Simulation summary

formula  theory  computed Eg(bottom layer) [eV]  computed Eg(top layer) [eV]
MoTe2/HfS3 van der Waals heterostructure  HSE06 with r2SCAN's spin-orbit shift  1.94  1.37